{"compound": "Ta4CN3", "space_group": "P-6m2", "system": "(11-20) surface, 4.4 Å film", "method": "r2SCAN+SOC", "surface energy per unit area [J/m^2]": 3.34}